rVV10 run on PdNi4AlP (P4/mmm), Ge substituting for Al, 1 in 4 (remark: doubtful: it includes the strain energy of another functional's geometry) finished: substitution energy = 1.4 eV
MS-PBEl run on LuCuO2 (P63/mmc), Ti_{Lu}, 1 out of 8 finished: net μ_spin per cell = 1 μ_B, largest atomic spin magnetic moment = 0.883 μ_B
PBEsol run on C15 TaV2 (Fd-3m) finished: DOS within ~0.4 eV of E_F = 1.308 states/eV per atom
HSE06 run on Sr2Cu2OSeF2 (P4mm) finished: a = 3.871 Å, lattice constant c = 8.630 Å, density = 5.590 g cm⁻³, mean nearest-neighbour (NN) spacing = 2.386 Å, mean separation ⟨d⟩ between oxygen and its 4 closest neighbors = 2.283 Å
LDA run on (110)-oriented RuNi2Cu surface (P4/mmm), 7.3 Å thin film finished: surface energy σ = 3.2 J m⁻²
PBEsol run on Ca3Mg2Al (P2/m) finished: DOS within ~0.4 eV of E_F = 0.704 states/eV per atom
PBEsol run on La2AgZn4Ge3 (P-4m2), neutral Zn-on-La antisite, 30-atom cell, from the pure elements finished: defect formation enthalpy ΔH_f = 3.5 eV
r2SCAN run on SrRhZnIn (R3m), Au_{Rh}, 1 out of 8 finished: DOS within ~0.4 eV of E_F = 0.527 states/eV per atom